Calculated properties

Cs2CaCd2S4 (C2/m, no. 12), neutral point defect v(S) (3-fold site), 36-atom simulation cell by DD-PBE0 -> calculated widest gap near the Fermi level 3.181 eV, calculated gap between filled and empty levels 3.181 eV
BaAu2ZnIn (I-4m2), (100) surface, 6.7 Å film by r²SCAN -> density of states within about 0.2 eV of the Fermi level 0.433 states/eV per atom
MgAu3Cu (C2/c, no. 15), point defect Li(Mg), substituted fraction x = 1/6 by r2SCAN+rVV10 -> density of states within about 0.4 eV of the Fermi level 0.277 states/eV per atom
Ra2ScCuO4 (P4/mmm) by DSH -> calculated widest gap near the Fermi level 4.888 eV, calculated gap between filled and empty levels 4.888 eV
MoMn2Al (Fm-3m, no. 225), neutral point defect v(Mo), 32-atom simulation cell by GGA-PBEsol -> density of states within about 0.4 eV of the Fermi level 0.804 states/eV per atom, spin polarisation near the Fermi level -44.34 %, net spin moment of the cell 14.16 μB, largest spin moment on one atom 1.717 μB
CoPt5 (Cmmm, no. 65), (010) surface, d_slab = 17.4 Å by GGA-PBEsol -> magnetic moment 0.55 μB/atom
3R-TaSe2 (R3m, no. 160) by r²SCAN -> density of states within about 0.4 eV of the Fermi level 0.627 states/eV per atom
ordered Sc2Se1.5S0.5Te (Cm, no. 8) by TM (remark: doubtful: it includes the strain energy of another functional's geometry) -> formation energy -1.57 eV/atom
Tl4ZrSe4 (C2/m, no. 12) by r2SCAN+rVV10 -> formation energy -0.86 eV/atom
CaGe2O5 (P-1) by OFR2 -> calculated widest gap near the Fermi level 2.850 eV, calculated gap between filled and empty levels 2.850 eV
TiNb2Ru6Al3 (C2/m, no. 12), point defect Cd(Al) (site 2 of 2), substituted fraction x = 1/6 by r²SCAN -> density of states within about 0.4 eV of the Fermi level 0.564 states/eV per atom
CrPdAs (Pnma, no. 62), (001) surface, d_slab = 3.8 Å by PBEsol+DMFT -> largest lasting moment of a d shell in the paramagnet 4.159 μB, largest instantaneous moment of a d shell 4.278 μB